Ti₃TaCoAl₅ (space group P4mm) by EAM (force field) (remark: doubtful: it relaxed to a cell whose proportions differ from the given one's by over 8%) => volume 16.7 Å³/atom